AlSb, temperature: 300 by Boltzmann equation in PET-MAD, on a structure that the potential relaxed and DFT didn't -> isotropic average of the lattice thermal conductivity κ_l at 300 K from MLP-based BTE calculations 43.99 W m⁻¹ K⁻¹, MLIP-BTE lattice thermal conductivity κ_L in the best-conducting direction at 300 K 43.99 W m⁻¹ K⁻¹, lattice thermal conductivity along the least conductive direction at 300 K (BTE, machine-learned potential) 43.99 W m⁻¹ K⁻¹, κ_ph anisotropy ratio (max/min, 300 K, MLFF + BTE) 1.00, MLIP-BTE average κ_lat at 300 K with no isotope scattering 45.12 W m⁻¹ K⁻¹, mode-averaged relative phonon linewidth ⟨Γ/ω⟩ (MLFF + BTE, 300 K) 0.25 % [experiment: thermal conductivity 60 W/(m K) (sphalerite, 300 K)]
LiNiCr(PO₄)₂ [Pmn2₁] by Boltzmann equation in r²SCAN+U (remark: without scattering by spins) -> r2SCAN+U Boltzmann-transport phonon thermal conductivity anisotropy factor (highest/lowest direction) at T = 300 K 1.46, lattice thermal conductivity along the least conductive direction at 300 K (BTE, r2SCAN+U) 7.49 W m⁻¹ K⁻¹, isotropically averaged lattice contribution to the thermal conductivity at 300 K (DFT+U, r2SCAN functional) 9.70 W m⁻¹ K⁻¹
Pt₄SnS₆ [R3̄m] by r²SCAN+rVV10 -> average volume per atom 24.0 A^3/atom
WBO₃ [R3̄c] by HSE06 -> formation energy from the elements -1.81 eV/atom
POF₃ [P3̄m1] by the Bethe-Salpeter equation for an X-ray absorption spectrum (on r²SCAN's bands) -> X-ray absorption cross section at the first maximum of the phosphorus K edge from the Bethe–Salpeter equation 1.19 Mb
BaPb14Ti16SnO48 [Pmm2] by r2SCAN -> net magnetic moment μ 0.00 μB per atom
delafossite AgCoO2 [R-3m], temperature: 300, mass of: Ag, mass: 23.0 by Boltzmann equation in r²SCAN+U, with Ag's mass set to 23 -> directionally averaged κ_L at 300 K from the r2SCAN+U phonon BTE with one element's mass altered 95.98 W m⁻¹ K⁻¹, maximum directional κ_lat at T = 300 K from the phonon BTE with r²SCAN+U force constants and an artificial mass for one element 112.63 W m⁻¹ K⁻¹, minimum over directions of the lattice thermal conductivity κ_l at 300 K from r2SCAN+U Boltzmann transport with mass substitution on one element 62.68 W m⁻¹ K⁻¹, lattice thermal conductivity anisotropy ratio κ_max/κ_min at 300 K (BTE, r2SCAN+U, one element's mass changed) 1.80, directionally averaged lattice thermal conductivity of the isotopically pure crystal at 300 K from the Boltzmann transport equation using r²SCAN+U, with an altered atomic mass for one element 96.91 W m⁻¹ K⁻¹, mean relative phonon linewidth at 300 K (BTE, r2SCAN+U, one element's mass changed) 0.34 %
CsY2Ag3Te5 [Cmcm] by r2SCAN -> theoretical density 6.05 g/cm3, E_compound − E_competing phases -12 meV/atom, cohesive energy 3.69 eV/atom